| Crystal | Space group | Method | Result |
|---|---|---|---|
| lead zirconium oxide | Amm2 | PBEsol | ΔHf -2.5 eV atom⁻¹ |
| Sr2SnS3 | Immm | HSE06 | average volume per atom 27 Å^3/atom |